According to DD-PBE0, interstitial O in amorphous In-Ga-Zn-O with an In:Ga:Zn atomic ratio of 2:1:2 (Fermi energy at the conduction band edge, ½O2 reference, site relaxing to an O–O peroxide dimer in the 0 charge state, with Ga at 2.05 Å and In at 2.24 Å on one end, Ga at 1.91 Å and In at 2.21 Å on the other) (remark: a learned potential made the glass; not checked against measurements, and a related check on crystals missed; one site in one model) has an E^f (q = 0) of 1.05 eV and an E^f (q = -2) of -1.09 eV.